At the DSH level, sulfur incorporated on the nitrogen sublattice (site 1 of 4) in GeN2OSi in Pc, No. 7 (substituted fraction x = 1/16) shows a calculated max. energy gap near EF of 2.451 eV, a calculated gap between the highest occupied and lowest unoccupied levels of 2.070 eV, a total spin magnetic moment of the cell of 1 μB and a largest on-site spin moment of 0.183 μB.

At the PBEsol level, Ni3RhTa2 in Amm2, No. 38 shows a density of states N(E) averaged over approximately EF ± 0.4 eV of 0.576 states/eV per atom.

At the r2SCAN level, tantalum incorporated on the hafnium sublattice in Ba2HfSe4 in P21/m, No. 11 (substituted fraction x = 1/4) shows a lattice parameter along the a axis of 7.422 Å, a b-axis lattice constant of 7.280 Å, a c of 9.184 Å, a mean dopant–neighbour distance over the 4 closest atoms of 2.443 Å and a ΔV/V (per-atom volumes) of -0.853 %.

According to TASK, a neutral actinium antisite on the cesium site in AcCsS2 in R3m, No. 160 (calculated in a cell of 28 atoms) has a largest on-site spin moment of 0.399 μB.

At the HISS level, a neutral zirconium antisite on the aluminum site in AlCZr2 in R-3m, No. 166 (calculated in a cell of 28 atoms) shows a density of states N(E) averaged over approximately EF ± 0.4 eV of 0.379 states/eV per atom.

According to PBEsol, a neutral aluminum antisite on the gallium site (site 3 of 4) in ordered Ga0.5Al0.5P in P3m1, No. 156 (relative to the pure elements, supercell of 48 atoms) has a defect formation enthalpy ΔHf of -0.34 eV.

According to PBEsol, a neutral tantalum-site vacancy (next to 4 Al, 4 Ru and 4 Ta) in AlRu2Ta3 in P4/mmm, No. 123 (calculated in a cell of 24 atoms) has a density of states N(E) averaged over approximately EF ± 0.4 eV of 0.744 states/eV per atom.

According to PET-OMat-S (machine-learned potential), Zr substituting for La (site 3 of 5) in La12In3Ga in P4/mmm (1 in 24) has a ΔE_sub of 0.50 eV.